DFT results

1. ZnC$_8$O$_4$F$_4$·4H$_2$O in No. 2: r2SCAN+rVV10 average net Bader charge per Zn atom 1.44 e, average net Bader charge per H atom 0.63 e, average net Bader charge per C atom 0.77 e, average net Bader charge per O atom -1.25 e, average net Bader charge per F atom -0.68 e